Simulation summary

cesium hexachlorotantalate (#216)
functional: DFT (LDA)
energy of formation: -2.0 eV per atom
experiment: CsTaCl6 (phase not stated): formation enthalpy = -1410 kJ/mol (single crystal, 298 K)